[PBEsol] RbBeI₃ (rubidium beryllium iodide) [C2/m], (001)-oriented surface, 6.0-Å-thick slab: surface energy per unit area = 0.04 J/m2
[HSE06] Nb4AlC2As [P-6m2], (11-20) surface, 8.0 Å film: electronic DOS in a window of about ±0.2 eV centered on the Fermi energy = 0.478 states/eV per atom
[r2SCAN+SOC] intermetallic SrInSn₄ [Immm]: electronic DOS in a window of about ±0.4 eV centered on the Fermi energy = 0.405 states/eV per atom
[r2SCAN+D3(BJ)] Pt₂Se₃Te [P3m1], neutral Pt antisite on the Te site (Pt_Te) (site 2 of 2), supercell of 36 atoms: average nearest-neighbor outward relaxation at the defect site = -0.123 Å, maximum atomic displacement in the host lattice = 0.283 Å
[HSE06] intermetallic TiIrAl₂ [I4̄m2], (100)-oriented surface, 11.7-Å-thick slab: WF = 4.37 eV
[r2SCAN] Sr₂CaMoO₆ (strontium calcium molybdenum oxide) [P2₁/c], K replacing Sr (K_Sr), 1/8 substitution: total spin magnetic moment of the cell = 1 μB, largest on-site spin moment = 0.586 μB
[SevenNet-0 (machine-learned potential)] Rb₂LiCdF₆ (rubidium lithium cadmium fluoride) [Fm3̄m]: average volume per atom = 16.0 Å³ per atom
[PBEsol] Sr₂Ti₂As₂OF₂ [I4/mmm], Mn replacing Ti (Mn_Ti), with 12.5% manganese: length of lattice vector a = 3.992 Å, lattice constant c = 19.33 Å, mean distance between the dopant and its 2 nearest neighbours = 1.953 Å, per-atom volume change ΔV/V0 = -0.642 %
[r2SCAN] Ti5VN3 [Cmmm], C substituting for N (site 4 of 4), 1 in 12: electronic DOS in a window of about ±0.4 eV centered on the Fermi energy = 0.511 states/eV per atom
[LDA] Y₃PTe₂ [P3̄m1] (remark: doubtful: it includes the strain energy of another functional's geometry): heat of formation = -1.55 eV per atom
[WC] PbSnS₂ (lead tin sulfide) [Pmmn], (100)-oriented surface, 4.1-Å-thick slab: electron affinity = 3.34 eV
[PBEsol+DMFT] intermetallic VMo₇ [R3̄m], neutral vanadium-site vacancy (v_V), supercell of 32 atoms: largest long-lived d-shell local moment in the paramagnetic state = 0.120 μB, highest instantaneous on-site magnetic moment of the d electrons = 1.861 μB
[HSE06] Pb₈Se₅STe₂ [F222]: average nearest-neighbor distance around S (CN = 6) = 3.065 Å
[HISS] tetragonal Ag₂CdI₄ [I4̄2m], (101)-oriented surface, 17.0-Å-thick slab (remark: doubtful: it includes the strain energy of another functional's geometry): surface energy per unit area = 0.08 J/m2
[LDA] intermetallic Mg₄ScZn₅ [P4/mmm], (110)-oriented surface, 9.2-Å-thick slab: theoretical VBM–CBM gap = 0.00 eV
[PBEsol] InSb₂Se [P1̄], (010)-oriented surface, 20.9-Å-thick slab (remark: doubtful: the cells may differ in a second way, such as a distortion that only some of them made, so their differences needn't come from the stated change): theoretical direct gap Eg,dir = 0.627 eV